Simulation summary

formula & space group & system & method & remark & result \\
\hline
Mo8BC7 & Fm-3m & no spin & r2SCAN & - & crystal density 8.57 g/cm3; cohesive energy 6.42 eV/atom; density of states at the Fermi level 0.561 per eV per atom \\
InSnTe$_{2}$ (indium tin telluride) & R$\bar{3}$m & (21$\bar{3}$4) slab & r2SCAN+rVV10 & - & E$_{vac}$ − E$_{F}$ 4.42 eV \\
intermetallic Y$_{3}$Ag$_{4}$Zn$_{4}$ & Immm & - & r2SCAN & - & net magnetization 0.00 μ_B/atom \\
12R-Ba$_{4}$ZrRu$_{3}$O$_{12}$ & - & - & HSE06 & - & computed minimum vertical gap between the valence and conduction bands 1.37 eV \\
NaCa$_{2}$Ge$_{3}$O$_{8}$(OH) & P$\bar{1}$ & (0 1 0) slab & r2SCAN & - & surface formation energy 0.73 J/m^2 \\
Ni3Sn-type La3Al & P63/mmc & - & r2SCAN & - & shear modulus of elasticity 21 GPa; Young's modulus (Y) 52 GPa \\
TbDyC4 & C2/m & - & r2SCAN & - & average volume per atom 13.9 Å³ per atom \\
HfNbSb (hafnium niobium antimonide) & I4/mmm & (0 0 1) slab & r2SCAN & - & surface formation energy 0.99 J/m^2 \\
Mn$_{24}$GeSi$_{7}$O$_{32}$F$_{16}$ & Cm & - & r2SCAN+U & - & crystal density 4.11 g/cm3; energy relative to competing phases -2 meV/atom \\
CuIn$_{2}$AsS$_{2}$ & I$\bar{4}$m2 & - & HSE06 & - & net magnetization 0.00 μ_B/atom \\
Tl$_{4}$Nb$_{4}$O$_{13}$ (thallium niobium oxide) & Pmma & (1 0 1) slab & r2SCAN & may be polar & surface formation energy 0.80 J/m^2 \\
Co$_{3}$GaGe$_{2}$ (cobalt gallium germanide) & P6/mmm & (0001) slab & r2SCAN & - & E$_{vac}$ − E$_{F}$ 4.84 eV \\
GdRuO$_{4}$ (gadolinium ruthenium oxide) & C2/c & - & HSE06 & - & computed band gap E$_{g}$ 2.18 eV \\
Bi7Al16AsSe32 & I4 & - & HSEsol & - & average volume per atom 26.5 Å³ per atom \\
BaRh$_{2}$B$_{2}$ (barium rhodium boride) & I4/mmm & - & r2SCANh & - & net magnetization 0.00 μ_B/atom \\
Ba$_{2}$LaAsO$_{6}$ & Fm$\bar{3}$m & elements: As and La & PBEsol & - & minimum As/La site-exchange energy 3.39 eV \\
Ba$_{3}$W$_{2}$O$_{9}$ (barium tungsten oxide) & R$\bar{3}$c & - & r2SCAN+rVV10 & - & crystal density 7.51 g/cm3; energy relative to competing phases -12 meV/atom; cohesive energy 6.49 eV/atom \\
Ca3Pt4ZnAl6 & Immm & - & r2SCAN & - & net magnetization 0.00 μ_B/atom \\
Ca$_{23}$GaZr$_{4}$O$_{32}$ (calcium gallium zirconium oxide) & Cm & - & r2SCAN0 & the magnetic order is undecided & net magnetization 0.02 μ_B/atom \\
Sc2GaTe & P63/mmc & - & r2SCAN+rVV10 & - & average volume per atom 23.5 Å³ per atom \\
La2Ir2O7 & Fd-3m & - & PBEsol & - & shear modulus of elasticity 66 GPa; Young's modulus (Y) 179 GPa \\
Ag$_{2}$BeSnS$_{4}$ (silver beryllium tin sulfide) & I$\bar{4}$ & - & r2SCAN+rVV10 & - & hydrogenic donor binding energy 34.7 meV; donor Bohr radius 22.0 angstrom; static permittivity ε$_{s}$ in the screened Coulomb potential of a point charge 9.4 \\
intermetallic UPt(1 0 1) surface & Cmcm & - & r2SCAN & - & E$_{vac}$ − E$_{F}$ 3.29 eV \\
Rb$_{2}$(SeH)I & P2$_{1}$/m & - & r2SCAN+rVV10 & - & crystal density 3.46 g/cm3; energy relative to competing phases 11 meV/atom; cohesive energy 2.81 eV/atom \\